Calculated properties

We ran r²SCAN+rVV10 on KDyS2 (No. 166) and found that its electrons per atom (filled shells, K 3p) is 6.0, its band centre from the valence band top (filled shells, K 3p) is -12.73 eV, its electrons per atom (filled shells, Dy 5d) is 1.8, its electrons per atom (filled shells, S 3p) is 4.9 and its band centre from the valence band top (filled shells, S 3p) is -1.47 eV.
When Y6SiS5 (C2/m) is calculated with DFT-r2SCAN, the electrons per atom (filled shells, Y 4d) is 2.1, the electrons per atom (filled shells, Si 3p) is 3.2, the band centre from the Fermi level (filled shells, Si 3p) is -2.29 eV, the electrons per atom (filled shells, S 3p) is 4.7 and the band centre from the Fermi level (filled shells, S 3p) is -5.34 eV.
When ScAu2Zn2Ga2 (R-3m) is calculated with DFT-r2SCAN, the electrons per atom (filled shells, Ga 4s) is 1.4, the band centre from the Fermi level (filled shells, Ga 4s) is -6.86 eV, the electrons per atom (filled shells, Ga 4p) is 2.7 and the band centre from the Fermi level (filled shells, Ga 4p) is -3.51 eV.
We ran DFT-r2SCAN on Ba3SrPd (No. 221) and found that its electrons per atom (filled shells, Ba 5p) is 6.0, its band centre from the Fermi level (filled shells, Ba 5p) is -14.38 eV, its electrons per atom (filled shells, Pd 4d) is 9.7 and its band centre from the Fermi level (filled shells, Pd 4d) is -2.86 eV.
When Y6IrTe5 (C2/m) is calculated with r²SCAN+rVV10, the electrons per atom (filled shells, Te 5p) is 4.6 and the band centre from the Fermi level (filled shells, Te 5p) is -3.88 eV.
We ran DFT-r2SCAN on Ti4VIn3 (No. 123) and found that its electrons per atom (filled shells, In 5p) is 2.5 and its band centre from the Fermi level (filled shells, In 5p) is -3.07 eV.
When alpha-LiErO2 is calculated with DFT-r2SCAN, the electrons per atom (filled shells, Er 5d) is 1.3, the band centre from the valence band top (filled shells, Er 5d) is -2.17 eV, the electrons per atom (filled shells, O 2p) is 5.0 and the band centre from the valence band top (filled shells, O 2p) is -1.51 eV.
When AuVTe4 (No. 10) is calculated with r²SCAN+rVV10, the electrons per atom (filled shells, Au 5d) is 9.5, the band centre from the Fermi level (filled shells, Au 5d) is -5.01 eV, the electrons per atom (filled shells, V 3d) is 3.8, the band centre from the Fermi level (filled shells, V 3d) is -1.70 eV, the electrons per atom (filled shells, Te 5s) is 1.9 and the band centre from the Fermi level (filled shells, Te 5s) is -11.49 eV.